Crystal, Theory, Remark, Result
film of cubic Ag(100) on cubic BaSnO3(100), r2SCAN+rVV10, -, closest atomic contact across the interface 2.42 Å; interface dipole -0.0146 eV
film of hexagonal LaZn5(11-21) on cubic CaO(100), r2SCAN+rVV10, this method failed a lab check: work of separation, work of separation 0.946 J/m^2
"film of cubic ZnS(100) on rhombohedral LaAlO3(01-12), fit 3", r2SCAN+rVV10, -, closest atomic contact across the interface 1.88 Å
film of TiO2(110) (P42/mnm) on orthorhombic SiB3(100), r2SCAN+rVV10, -, work of separation 2.83 J/m^2; closest atomic contact across the interface 1.43 Å; interface dipole -0.565 eV